DFT results

Within RPBE//r2SCAN+rVV10, the reaction Mo(cht)(CO)3 → MoC10H8O3* (in which its C bonds to the surface's N; Mo(cht)(CO)3 = tricarbonyl(cycloheptatriene)molybdenum) on bare cubic TaN(100), distorted (1.54 nm² cell) (remark: r2SCAN+rVV10 missed its lab check on barriers; a structure isn't fully relaxed; its electronic state is in doubt; the ideal slab's distortion is peculiar to this cell) is found to have a transition-state energy (relative to the separated reactants) of 0.72 eV.